First-principles data

Calculations on a Cd-on-Ga substitution (Cd_{Ga}) in InGaPSb (space group No. 160) (1 of 7 replaced) with PBE yield a unit-cell parameter a of 4.265 Å, a unit-cell edge length c of 21.67 Å, an average bond length at the dopant site (4 nearest neighbors) of 2.721 Å and a change in average atomic volume of 0.132 %.
Calculations on AlRu (space group No. 166) with PBE yield a unit-cell parameter a of 4.248 Å, a unit-cell edge length c of 5.199 Å, a theoretical density of 7.849 g/cm³, a mean nearest-neighbour (NN) spacing of 2.600 Å and a mean nearest-neighbour (NN) distance of aluminum for a coordination number of 8 of 2.601 Å. Experimentally, AlRu (B2, Pm-3m) has a density of 7.95 g/cm³.
With PBEsol, we obtain for CdHgZn3S5 (space group No. 160) a unit-cell parameter a of 3.910 Å, a unit-cell edge length c of 48.67 Å, a theoretical density of 5.177 g/cm³, a mean nearest-neighbour (NN) spacing of 2.372 Å and a min. internuclear distance of 2.312 Å.
With PBEsol, we obtain for a Zn-on-Al substitution (Zn_{Al}) (site 3 of 3) in InAl5Sb6 (space group No. 3) (1 of 10 replaced) a unit-cell parameter a of 6.224 Å, a length of lattice vector b of 6.188 Å, a unit-cell edge length c of 9.831 Å, an average bond length at the dopant site (4 nearest neighbors) of 2.623 Å and a change in average atomic volume of -0.672 %.
Calculations on RbKCl2 (space group P4/mmm) with LDA yield a unit-cell parameter a of 4.420 Å and a unit-cell edge length c of 6.250 Å.
With PBEsol, we obtain for a (001) film of HfZrO4 (about 8 Å thick ({101} on the underlying tetragonal axes)) a unit-cell parameter a of 4.838 Å, a length of lattice vector b of 5.816 Å, a mean nearest-neighbour (NN) spacing of 2.009 Å and a separation of the outermost nuclei along the surface normal of 6.826 Å.
With PBE, we obtain for a Hf-on-vanadium substitution (Hf_{V}) in GaVC2 (space group No. 160) (1 of 7 replaced) a unit-cell parameter a of 3.337 Å, a unit-cell edge length c of 15.84 Å, an average bond length at the dopant site (4 nearest neighbors) of 2.167 Å and a change in average atomic volume of 2.383 %.
Calculations on a Co-on-Cu substitution (Co_{Cu}) in C11b Hf2Cu (-0.8% (001) epitaxial strain, dopant fraction 1/9) with PBEsol yield a unit-cell parameter a of 3.109 Å, a unit-cell edge length c of 11.04 Å, an average bond length at the dopant site (12 nearest neighbors) of 2.889 Å and a change in average atomic volume of -0.696 %.
With LDA, we obtain for a Ga-on-Zn substitution (Ga_{Zn}) in CdZnSeTe (space group No. 160) (1 of 7 replaced) a unit-cell parameter a of 4.254 Å, a unit-cell edge length c of 20.96 Å, an average bond length at the dopant site (4 nearest neighbors) of 2.653 Å and a change in average atomic volume of 1.326 %.
Calculations on a Ge-on-B substitution (Ge_{B}) in Li3BS3 (space group No. 62) (1 of 4 replaced) with PBEsol yield a unit-cell parameter a of 8.006 Å, a length of lattice vector b of 10.08 Å, a unit-cell edge length c of 6.229 Å, an average bond length at the dopant site (3 nearest neighbors) of 2.242 Å and a change in average atomic volume of 0.986 %.
Calculations on an Al-on-Si substitution (Al_{Si}) (next to 2 Ge and 6 Pt) in Pt2GeSi (space group No. 6) (x_Al = 12.5%) with PBEsol yield a unit-cell parameter a of 5.665 Å, a length of lattice vector b of 7.286 Å, a unit-cell edge length c of 6.032 Å, an average bond length at the dopant site (8 nearest neighbors) of 2.671 Å and a change in average atomic volume of 0.117 %.
Calculations on an Ag-on-Cu substitution (Ag_{Cu}) (site 1 of 2) in Cu2ZnHfS4 (space group No. 82) (1 of 8 replaced) with PBEsol yield a unit-cell parameter a of 5.359 Å, a unit-cell edge length c of 10.88 Å, an average bond length at the dopant site (4 nearest neighbors) of 2.474 Å and a change in average atomic volume of 1.614 %.
With r²SCAN, we obtain for SnGeS3Se (space group No. 1) a unit-cell parameter a of 5.837 Å, a length of lattice vector b of 5.943 Å, a unit-cell edge length c of 6.271 Å, a theoretical density of 3.682 g/cm³, a mean nearest-neighbour (NN) spacing of 2.279 Å and a mean nearest-neighbour (NN) distance of tin for a coordination number of 4 of 2.454 Å.
Calculations on InGaAlSb3 (space group No. 156) (with +1% equibiaxial strain parallel to (0001) in the ordered crystal's frame) with PBE yield a unit-cell parameter a of 4.548 Å and a unit-cell edge length c of 10.96 Å.
Calculations on I substituting for Se (next to 3 Sn) in SnPtSe4 (space group P-3m1) (1 in 16) with PBE+D3(BJ) yield a unit-cell parameter a of 3.820 Å, a unit-cell edge length c of 11.18 Å, an average bond length at the dopant site (3 nearest neighbors) of 3.042 Å and a change in average atomic volume of 4.488 %.
Calculations on Zr3TiC4 (space group No. 221) with r²SCAN yield a unit-cell parameter a of 4.635 Å.
Calculations on MnFe (space group No. 221) with PBEsol yield a unit-cell parameter a of 2.772 Å, a theoretical density of 8.636 g/cm³, a mean nearest-neighbour (NN) spacing of 2.401 Å and a min. internuclear distance of 2.401 Å.
Calculations on Rb on a lattice site in body-centered cubic elemental potassium (sublattice concentration 1/32) with PBE yield a unit-cell parameter a of 5.252 Å, an average bond length at the dopant site (8 nearest neighbors) of 4.608 Å and a change in average atomic volume of 0.761 %.
With PBEsol, we obtain for a Zn-on-Ga substitution (Zn_{Ga}) in InGaAsSb (space group No. 25) (12.5% Zn-doped, -2.4% (100) epitaxial strain ({100} in tetragonal indexing)) a unit-cell parameter a of 4.223 Å, a length of lattice vector b of 4.350 Å, a unit-cell edge length c of 5.977 Å, an average bond length at the dopant site (4 nearest neighbors) of 2.521 Å and a change in average atomic volume of -0.398 %.
With PBEsol, we obtain for a B-on-Si substitution (B_{Si}) (site 2 of 9) in GeSi3 (space group No. 8) (x_B = 11.1%) a unit-cell parameter a of 19.94 Å, a length of lattice vector b of 3.711 Å, a unit-cell edge length c of 6.642 Å, an average bond length at the dopant site (4 nearest neighbors) of 2.099 Å and a change in average atomic volume of -7.230 %.
With r²SCAN, we obtain for a Mg-on-Na substitution (Mg_{Na}) in NaNCO (space group No. 160) (x_Mg = 12.5%) a unit-cell parameter a of 3.607 Å, a unit-cell edge length c of 14.66 Å, an average bond length at the dopant site (6 nearest neighbors) of 2.152 Å and a change in average atomic volume of -0.198 %.
Calculations on an O-on-F substitution (O_{F}) in H4NF phase I (x_O = 12.5%) with LDA yield a unit-cell parameter a of 4.349 Å, a unit-cell edge length c of 6.976 Å, an average bond length at the dopant site (4 nearest neighbors) of 1.537 Å and a change in average atomic volume of -0.659 %.
With PBE, we obtain for L10 PdPt (space group No. 123) a unit-cell parameter a of 2.793 Å and a unit-cell edge length c of 3.944 Å.
With PBEsol, we obtain for Y2GaAlO6 (space group No. 146) a unit-cell parameter a of 5.275 Å and a unit-cell edge length c of 14.30 Å.
With r²SCAN, we obtain for AlTaO4 (space group No. 65) a unit-cell parameter a of 6.384 Å, a length of lattice vector b of 6.493 Å, a unit-cell edge length c of 2.991 Å, a theoretical density of 7.284 g/cm³, a mean nearest-neighbour (NN) spacing of 1.939 Å and a mean nearest-neighbour (NN) distance of tantalum for a coordination number of 6 of 1.983 Å. When AlTaO4 (alumotantite, Pbcn) is measured, the density is 7.47 g/cm³.
With PBEsol, we obtain for GeSi2N4 (space group No. 74) a unit-cell parameter a of 5.583 Å, a length of lattice vector b of 5.603 Å, a unit-cell edge length c of 7.913 Å, a theoretical density of 4.960 g/cm³, a mean nearest-neighbour (NN) spacing of 1.826 Å and a mean nearest-neighbour (NN) distance of germanium for a coordination number of 6 of 1.964 Å.
With PBE+D3(BJ), we obtain for a Cl-on-S substitution (Cl_{S}) in 2H-WS2 (space group No. 194) (+2.4% (0001) epitaxial strain, dopant fraction 1/16) a unit-cell parameter a of 3.229 Å, a unit-cell edge length c of 12.06 Å, an average bond length at the dopant site (3 nearest neighbors) of 2.539 Å and a change in average atomic volume of 0.057 %.
Calculations on LiAgAu2I8 (space group No. 2) with PBE+D3(BJ) yield a unit-cell parameter a of 4.317 Å, a length of lattice vector b of 7.113 Å and a unit-cell edge length c of 12.62 Å.
With PBEsol, we obtain for C substituting for N in Cs4NCl (space group P-43m) (1 in 4) a unit-cell parameter a of 7.240 Å, an average bond length at the dopant site (4 nearest neighbors) of 3.129 Å and a change in average atomic volume of 2.762 %.
With rev-vdW-DF2, we obtain for Sb substituting for Pb in TiPbS2Se2 (space group P3m1) (1 in 4) a unit-cell parameter a of 3.679 Å, a unit-cell edge length c of 11.89 Å, an average bond length at the dopant site (6 nearest neighbors) of 2.628 Å and a change in average atomic volume of -0.113 %.
Calculations on a (110)-oriented slab of VCoSi (around 12 Å in thickness, indices relative to the ordered structure's axes) with PBE yield a unit-cell parameter a of 3.830 Å, a length of lattice vector b of 5.417 Å, a mean nearest-neighbour (NN) spacing of 2.294 Å and a separation of the outermost nuclei along the surface normal of 9.498 Å.
Calculations on a Sc-on-Hf substitution (Sc_{Hf}) (site 3 of 3) in Hf5Co4Ni (space group No. 123) (x_Sc = 10%) with PBEsol yield a unit-cell parameter a of 3.099 Å, a unit-cell edge length c of 15.65 Å, an average bond length at the dopant site (8 nearest neighbors) of 2.701 Å and a change in average atomic volume of -0.398 %.